Computed values

* CuScTe2 [P3m1]: r²SCAN+rVV10 shifted to the HSE06 gap calculated onset above band gap 0.66 eV, onset of direct absorption at 10 per μm 1.64 eV, direct absorption at 589 nm 32 per μm, efficiency of an ideal solar cell 0.5 μm thick by direct absorption 14.4 %
* KNpTiO5 [C2/c]: r²SCAN shifted to the HSE06 gap calculated onset above band gap 0.24 eV, onset of direct absorption at 10 per μm 3.13 eV, direct absorption at 589 nm 0.00 per μm, efficiency of an ideal solar cell 0.5 μm thick by direct absorption 4.8 %
* orthorhombic Al5As3S3 [Pmm2, #25]: r²SCAN shifted to the HSE06 gap calculated onset above band gap 0.98 eV, onset of direct absorption at 10 per μm 4.01 eV, direct absorption at 589 nm 0.00 per μm, efficiency of an ideal solar cell 0.5 μm thick by direct absorption 2.7 %
* monoclinic NbGa5La3O14 [C2, #5]: r²SCAN shifted to the HSE06 gap calculated onset above band gap 0.35 eV, onset of direct absorption at 10 per μm 2.27 eV, direct absorption at 589 nm 0.00 per μm, efficiency of an ideal solar cell 0.5 μm thick by direct absorption 9.2 %
* monoclinic Cs2Sb4S7 [P2_1/c, #14]: r²SCAN+rVV10 shifted to the HSE06 gap calculated onset above band gap 0.22 eV, onset of direct absorption at 10 per μm 2.72 eV, direct absorption at 589 nm 0.00 per μm, efficiency of an ideal solar cell 0.5 μm thick by direct absorption 11.8 %
* orthorhombic NaCs3Si4 [Cmcm, #63]: r²SCAN shifted to the HSE06 gap calculated onset above band gap 0.29 eV, onset of direct absorption at 10 per μm 2.47 eV, direct absorption at 589 nm 0.91 per μm, efficiency of an ideal solar cell 0.5 μm thick by direct absorption 17.0 %
* orthorhombic UPdKSe3 [Cmcm, #63]: r²SCAN+rVV10 shifted to the HSE06 gap calculated onset above band gap 0.29 eV, onset of direct absorption at 10 per μm 1.09 eV, efficiency of an ideal solar cell 0.5 μm thick by direct absorption 17.8 %
* Ba4Mn3O7(BO3) [Amm2]: r²SCAN+U shifted to the HSE06 gap calculated onset above band gap 0.42 eV, onset of direct absorption at 10 per μm 3.60 eV, direct absorption at 589 nm 0.00 per μm, efficiency of an ideal solar cell 0.5 μm thick by direct absorption 7.5 %